With HSE06 (relaxed in HSE06), we obtain for N_O in low-density a-InGaZnO$_{4}$ (5.53 g/cm³) (at an O site originally bonded to Ga at 1.88 Å, Zn at 1.99 Å, Ga at 2.02 Å, In at 2.31 Å, Fermi level at the conduction band minimum, against ½N2 and ½O2) (remark: a learned potential made the glass; not checked against measurements, and a related check on crystals missed; one site in one model) a formation energy at charge +1 of 5.10 eV, a formation energy at charge 0 of 4.86 eV and a formation energy at charge -1 of 3.46 eV.
With r²SCAN+rVV10, we obtain for the reaction O-H* + Si(nPr)Cl3 → O-SiCl3* + C3H8 (first ligand exchange) on a-SiO$_{2}$ with 4.1 OH/nm² (cell cross-section 1.45 nm² parallel to the surface) (remark: one patch of a glass that a learned potential made) a ΔZPE‡ (transition state minus adsorbed state) of -0.10 eV, a change in the transition-state energy on including ZPE, versus separated reactants of -0.08 eV, a change in zero-point energy on adsorption, before reaction of 0.03 eV and a ZPE(separated products) − ZPE(separated reactants) of 0.01 eV.
Calculations on the P42/nmc tetragonal modification of HfO$_{2}$ (polar-phase (111) in-plane lattice, ε$_{∥}$ = -3%, this phase in its lowest-energy epitaxial orientation) with PBEsol (remark: not checked against measurements; the tetragonal cell is distorted, and is tetragonal only on average) yield an orientationally averaged ε$_{∞}$ of 4.86.
With rev-vdW-DF2, we obtain for CHCCC(ads) → CHC(ads) + C2(ads) on Ru(0001) (remark: this method missed its lab check) an energy barrier for the surface reaction from the adsorbed initial state of 1.25 eV.